{"formula": "Na2ZnSi2O6", "sg": "Fdd2", "case": "+1.5% axial strain in the [010] direction", "xc": "DFT-PBE", "energy relative to the unstrained structure [meV per atom]": 0.666, "σ (uniaxial, tension positive) [GPa]": 1.149}
{"formula": "Ni8GeSi3", "sg": "Pm", "case": "-3.6% axial strain in the [001] direction", "xc": "DFT-PBEsol", "remark": "doubtful", "energy relative to the unstrained structure [meV per atom]": 11.01, "σ (uniaxial, tension positive) [GPa]": -9.334}
{"formula": "tetragonal CuI", "case": "-1% axial strain in the [110] direction", "xc": "PET-OMAD-S+D3(BJ) (machine-learned potential)", "energy relative to the unstrained structure [meV per atom]": 0.139, "σ (uniaxial, tension positive) [GPa]": -0.194}
{"formula": "SnO2", "sg": "C2", "case": "(001)-plane biaxial strain: +1%", "xc": "rigid-ion Morse (force field)", "energy relative to the unstrained structure [meV per atom]": 0.877, "mean in-plane stress (negative in compression) [GPa]": 0.432}
{"formula": "InNO4", "sg": "P3221", "case": "-3% axial strain in the [11-20] direction", "xc": "DFT-PBE", "energy relative to the unstrained structure [meV per atom]": 4.096, "σ (uniaxial, tension positive) [GPa]": -3.987}
{"formula": "LiGaGe", "sg": "P63mc", "case": "(0001)-plane biaxial strain: -1%", "xc": "AM05", "energy relative to the unstrained structure [meV per atom]": 1.655, "mean in-plane stress (negative in compression) [GPa]": -1.665}
{"formula": "Pb4SnSe5", "sg": "I4/mmm", "case": "(001)-plane biaxial strain: -1.5%", "xc": "DFT-PBEsol", "energy relative to the unstrained structure [meV per atom]": 6.150, "mean in-plane stress (negative in compression) [GPa]": -2.398}
{"formula": "MgScAlO4", "sg": "R3m", "case": "+0.8% axial strain in the [11-20] direction", "xc": "DFT-PBEsol", "energy relative to the unstrained structure [meV per atom]": 0.368, "σ (uniaxial, tension positive) [GPa]": 1.518}
{"formula": "Cd3ZnSe4", "sg": "P3m1", "case": "+4.5% strain along the [11-20] axis, no transverse cell relaxation", "xc": "PET-MAD-S 1.6 (machine-learned potential)", "energy relative to the unstrained structure [meV per atom]": 11.71, "σ (uniaxial, tension positive) [GPa]": 2.971}
{"formula": "Ti3GeO8", "sg": "P3m1", "case": "(11-20)-plane biaxial strain: +1%", "xc": "DFT-PBEsol", "energy relative to the unstrained structure [meV per atom]": 1.298, "mean in-plane stress (negative in compression) [GPa]": 0.993}
{"formula": "TaNbO5", "sg": "Pmc21", "case": "+3% biaxial strain in the (010) plane", "xc": "DFT-PBE", "energy relative to the unstrained structure [meV per atom]": 4.232, "mean in-plane stress (negative in compression) [GPa]": 1.378}
{"formula": "WMo6", "sg": "Fmmm", "case": "-2% biaxial strain in the (010) plane", "xc": "PET-MAD-S 1.6 (machine-learned potential)", "energy relative to the unstrained structure [meV per atom]": 14.26, "mean in-plane stress (negative in compression) [GPa]": -7.396}
{"formula": "GeSi15", "sg": "Amm2", "case": "-2.4% biaxial strain in the (010) plane, other dimensions held", "xc": "Tersoff (force field)", "energy relative to the unstrained structure [meV per atom]": 17.59, "mean in-plane stress (negative in compression) [GPa]": -6.152}
{"formula": "SnGe", "sg": "P3m1", "case": "(0001)-plane biaxial strain: -2%", "xc": "DFT-PBEsol", "energy relative to the unstrained structure [meV per atom]": 7.697, "mean in-plane stress (negative in compression) [GPa]": -2.159}
{"formula": "ferroelectric LiNbO3", "case": "-1.6% axial strain in the [0001] direction", "xc": "PET-OMat-S+D3(BJ) (machine-learned potential)", "energy relative to the unstrained structure [meV per atom]": 1.476, "σ (uniaxial, tension positive) [GPa]": -2.798}
{"formula": "Al3GaO6", "sg": "Cm", "case": "-4.5% biaxial strain in the (010) plane, other dimensions held", "xc": "PET-MAD-S 1.6 (machine-learned potential)", "energy relative to the unstrained structure [meV per atom]": 63.74, "mean in-plane stress (negative in compression) [GPa]": -25.71}
{"formula": "SiGe", "sg": "P-6m2", "case": "(10-10)-plane biaxial strain: -0.5%", "xc": "GFN1-xTB (tight binding)", "energy relative to the unstrained structure [meV per atom]": 0.542, "mean in-plane stress (negative in compression) [GPa]": -0.757}
{"formula": "TiSTe", "case": "isolated sheet, biaxial in-plane strain ε = +1%", "xc": "SevenNet-l3i5 (machine-learned potential)", "energy relative to the unstrained structure [meV per atom]": 1.181, "mean in-plane 2D stress (positive = tensile) [N/m]": 0.493}
{"formula": "ZrTi3O8", "sg": "C222", "case": "+1.2% [100]/[010] shear strain", "xc": "rigid-ion Morse (force field)", "energy relative to the unstrained structure [meV per atom]": 0.328, "tangential stress [GPa]": 0.713}
{"formula": "MgSnSiO5", "sg": "Amm2", "case": "+2.4% strain along the [001] axis, no transverse cell relaxation", "xc": "r2SCAN+SOC", "energy relative to the unstrained structure [meV per atom]": 6.321, "σ (uniaxial, tension positive) [GPa]": 7.465}
{"formula": "trigonal Se", "case": "+1.6% axial strain in the [11-20] direction", "xc": "optB88-vdW", "energy relative to the unstrained structure [meV per atom]": 0.361, "σ (uniaxial, tension positive) [GPa]": 0.271}
{"formula": "BeGeCTe", "sg": "I212121", "case": "-2.4% axial strain in the [100] direction", "xc": "PET-OMAD-S (machine-learned potential)", "energy relative to the unstrained structure [meV per atom]": 2.406, "σ (uniaxial, tension positive) [GPa]": -1.641}
{"formula": "Si2GeSn", "sg": "Cm", "case": "+1.8% [010]/[100] shear strain", "xc": "GFN1-xTB (tight binding)", "remark": "doubtful: the cells may differ in a second way, such as a distortion that only some of them made, so their differences needn't come from the stated change", "energy relative to the unstrained structure [meV per atom]": 0.088, "tangential stress [GPa]": 0.374}
{"formula": "layered hexagonal AlN", "case": "(10-10)-plane biaxial strain: -0.75%", "xc": "SevenNet-l3i5 (machine-learned potential)", "energy relative to the unstrained structure [meV per atom]": 0.941, "mean in-plane stress (negative in compression) [GPa]": -2.055}
{"formula": "Ba2SnTiO6", "sg": "Fm-3m", "case": "+1% axial strain in the [001] direction", "xc": "MACE-MPA-0 (machine-learned potential)", "energy relative to the unstrained structure [meV per atom]": 0.866, "σ (uniaxial, tension positive) [GPa]": 1.991}
{"formula": "W3MoGeSi7", "sg": "Amm2", "case": "(010)-plane biaxial strain: -3%", "xc": "PET-OMat-S (machine-learned potential)", "energy relative to the unstrained structure [meV per atom]": 37.26, "mean in-plane stress (negative in compression) [GPa]": -15.23}
{"formula": "MgZnO2", "sg": "P4/mmm", "case": "+3% (001) biaxial strain, out-of-plane dimension fixed", "xc": "DFT-r2SCAN", "energy relative to the unstrained structure [meV per atom]": 19.07, "mean in-plane stress (negative in compression) [GPa]": 10.04}
{"formula": "CuAu-ordered InGaP2", "sg": "P-4m2", "case": "-1% biaxial strain in the (001) plane", "xc": "DFT-PBE", "energy relative to the unstrained structure [meV per atom]": 1.617, "mean in-plane stress (negative in compression) [GPa]": -1.076}
{"formula": "WTaGeSi3", "sg": "P4mm", "case": "+6.75% [100]/[001] shear strain", "xc": "DFT-PBE", "remark": "doubtful: it includes the strain energy of another functional's geometry", "energy relative to the unstrained structure [meV per atom]": 41.34}
{"formula": "MgGeN2", "sg": "P3m1", "case": "-1.6% axial strain in the [0001] direction", "xc": "PET-OMat-S (machine-learned potential)", "energy relative to the unstrained structure [meV per atom]": 2.621, "σ (uniaxial, tension positive) [GPa]": -4.136}
{"formula": "SnGe3Si2N8", "sg": "Imm2", "case": "+2% (001) biaxial strain, out-of-plane dimension fixed", "xc": "PET-OMat-S (machine-learned potential)", "energy relative to the unstrained structure [meV per atom]": 12.15, "mean in-plane stress (negative in compression) [GPa]": 8.991}
{"formula": "BN", "sg": "Fmm2", "case": "+1% axial strain in the [010] direction", "xc": "vdW-DF-cx", "energy relative to the unstrained structure [meV per atom]": 0.164, "σ (uniaxial, tension positive) [GPa]": 0.605}